According to r2SCAN+rVV10, the reaction BH3(g) → BH2* + H* (dissociative adsorption) at the two atoms of one dimer (bare Si and bare Si) on otherwise Cl-saturated Si(001)(2×1) (surface cell area 2.36 nm²) (remark: this method missed its lab check on barriers; a higher saddle may lie on the way; the saddle covers only a later part of the step; the saddle covers only part of the step) has a reverse barrier of 0.06 eV.